Calculated properties

| compound | case | theory | distance from the Pt atom to its nearest neighbour, S (charge 0) [Å] |
|---|---|---|---|
| 2H-MoS2 | Pt at an interstitial site (Pt_i) | r2SCAN+rVV10 | 2.18 |